When Zr2Co5AlB2 (P4/mbm) is calculated with r²SCAN, the magnetic polarization J is 0.16 T and the spin polarization of the density of states at the Fermi level is 65 %.